Task: estimate the rev-vdW-DF2 result for N/Ru(10-15) (stepped surface) (N coverage 4.9 atoms/nm² (5 per cell), most weakly bound adatom at its most stable site, the rest staying adsorbed).
Answer: vibrational frequency of N in the fixed host (lowest of three modes) 461 cm⁻¹, vibrational frequency of N in the fixed host (middle of three modes) 472 cm⁻¹ and vibrational frequency of N in the fixed host (highest of three modes) 550 cm⁻¹

Q: What does DFT-r2SCAN give for an additional N atom in a-Ta50C25N25 (in one cell, at the highest saddle of the easiest endless path, with nearby atoms Ta 2.01, C 2.06, Ta 2.09, Ta 2.13 Å away) (remark: a learned potential made the glass; no mode is imaginary here, as the unstable one also moves the host)?
A: The vibrational frequency of N in the fixed host (lowest of three modes) is 169 cm⁻¹, the vibrational frequency of N in the fixed host (middle of three modes) is 459 cm⁻¹ and the vibrational frequency of N in the fixed host (highest of three modes) is 612 cm⁻¹.

Task: estimate the rev-vdW-DF2 result for adsorbed N on Si-terminated tetragonal WSi2(112) (N coverage 9.7 atoms/nm² (8 per cell), most weakly bound adatom at its most stable site, the rest staying adsorbed) (remark: the layer reconstructs the surface, and other reconstructions may be lower; metastable, as a structure with one of the layer's atoms under the surface lies lower).
Answer: vibrational frequency of N in the fixed host (lowest of three modes) 332 cm⁻¹, vibrational frequency of N in the fixed host (middle of three modes) 479 cm⁻¹ and vibrational frequency of N in the fixed host (highest of three modes) 862 cm⁻¹

Q: What does rev-vdW-DF2 give for Sc-terminated ScSi(010) with N at the transition state for inward diffusion (axes c < a < b, the most weakly bound atom of an adsorbed layer of 10.3 N atoms/nm² (6 per cell), with the others left on the surface, between its most stable site up to 2.15 Å deep and that 2.15 to 4.3 Å deep)?
A: The vibrational frequency of N in the fixed host (lower of two modes across the path) is 442 cm⁻¹ and the vibrational frequency of N in the fixed host (higher of two modes across the path) is 633 cm⁻¹.